| formula | symmetry | experiment | functional | result |
|---|---|---|---|---|
| ZnCo2O4 | Fd-3m | - | PBE0 | E_f -1.48 eV per atom |
| hcp Zn | P63/mmc | a = 2.66, c = 4.93 Å | vdW-DF3-opt2 | lattice constant a 2.593 Å; unit-cell edge length c 5.167 Å |
| chromous orthosilicate | Fddd, No. 70 | - | r2SCAN+U | local spin moment on Cr 2.99 μB |
| NaCeP2Se6 | P21/c, No. 14 | - | DFT (LDA) | E_f -0.71 eV per atom |